DFT results

crystal; space group; case; method; remark; result
PtAu₃(112̄0); P6̄m2, No. 187; 4.2 Å thick film; PET-MAD-S 1.6 (machine-learned potential); -; surface energy 1.34 J/m2
Hf2MnB2; P4/mbm; -; PBEsol; without LO-TO splitting; highest zone-center phonon 692 cm-1
Y₆NiSi₂; P6̄2m, No. 189; -; r2SCAN; -; "lattice constant a 7.814 Å; lattice constant c 4.221 Å; density 4.823 g/cm³; mean distance to the nearest neighbour 3.001 Å; mean distance from Si to its 9 nearest neighbours 3.104 Å"
VPd₁₁(010); Cmmm, No. 65; 17.4 Å thick film; r²SCAN+SOC; -; density of states within about 0.2 eV of the Fermi level 1.173 states/eV per atom
Fe₆GaAl; P4/mmm, No. 123; Ge dopant on an Al site (GeAl), on 1 of 4 sublattice sites; PBEsol; -; substitution energy 0.10 eV
InGa₂AlAs₄; Pmm2, No. 25; Fe dopant on a Ga site (FeGa) (site 1 of 2), on 1 of 8 sublattice sites; r²SCAN+rVV10; -; substitution energy 1.64 eV
RhPdAs; -; (101̄0) thin film, film thickness ~11 Å, plane indexed on the ordered lattice, Cu replacing the outermost Pd atoms; HSE06; -; density of states within about 0.2 eV of the Fermi level 0.258 states/eV per atom
β-zinc molybdenum oxide; -; Rh dopant on a Zn site (RhZn), on 1 of 4 sublattice sites; PBEsol; doubtful: the moment doesn't fit the electron count, so bands are partly filled on this k-mesh; "net spin moment of the cell 0.672 μB; largest spin moment on one atom 0.172 μB"
La₂Ta₂O₅Se₂; I4/mmm, No. 139; neutral La self-interstitial (Laᵢ), 33-atom supercell, referenced to the pure elements; PBEsol; -; formation energy -1.46 eV
ScPdGa; P6̄m2, No. 187; -; MACE-MPA-0 (machine-learned potential); without LO-TO splitting; highest zone-center phonon 210 cm-1
MgZn2S2Se; P3m1; Cl substituting for S (site 4 of 4), 1 in 16; r2SCAN; doubtful; "net spin moment of the cell 0.228 μB; largest spin moment on one atom 0.010 μB"
AgCu2O4; C2/c; -; r²SCAN+SOC; -; density of states within about 0.4 eV of the Fermi level 0.371 states/eV per atom
MnPdP; P4/nmm, No. 129; -; HSE12s; -; calculated band gap 0.00 eV
Cs₄RhO₄(100); I4/m, No. 87; 12.9 Å thick film; HSE06; not the ground state; "mean distance to the nearest neighbour 2.309 Å; distance between the film's outermost nuclei 12.49 Å; shortest distance between two atoms 1.876 Å"
CaBSi; P-6m2; (11-20) surface, 8.8 Å film; PBEsol; -; work function 3.47 eV
TaV₅W₆; Immm, No. 71; -; r2SCAN; -; volume 14.8 Å³/atom